Simulation summary

According to PBEsol, rhombohedral perovskite potassium niobium oxide (-1% biaxial strain in the (0001) plane) has a strain energy of 2.529 meV/atom and an average in-plane stress (tensile positive) of -3.235 GPa.

At the SevenNet-0 (machine-learned potential) level, Mo1 Nb1 P3 Ta1 (#146) (+0.8% biaxial strain in the (10-10) plane) shows a strain energy of 1.789 meV/atom and an average in-plane stress (tensile positive) of 2.317 GPa.